- pristine NiSi(010) in the Pnma setting with b as the smallest lattice parameter, surface Ni atom (bonded to 5 Si, and to Cl of the adsorbate; level with the adsorbate-free surface's top heavy atom) beside reacted SnCl4 (split into Cl2Sn (on Ni and Si) and 2 × Cl (on Si)), surface coverage 0.89 nm⁻²: RPBE ΔSCF on r²SCAN+rVV10 geometries (remark: its lab check passed, but had no case like this; the thin slab distorts; the surface is metastable, as it has a lower form; its calibration, in a metal, may not carry over; other products may be lower) Ni 2p3/2 core-level binding energy relative to E_F (calibrated against one experimental peak) 852.52 eV